Calculated properties

| Compound | Space group | Method | Shear modulus [GPa] | Young's modulus [GPa] |
|---|---|---|---|---|
| CaBeGe | I41md | DFT (r2SCAN) | 49 | 117 |
| BaMg2Zn4 | I4/mmm | DFT (r2SCAN) | 15 | 40 |
| vanadium(V) oxide (V₂O₅) | P4/n | r²SCAN+rVV10 | 38 | 86 |
| B₄NbY | P6/mmm | DFT (r2SCAN) | 221 | 500 |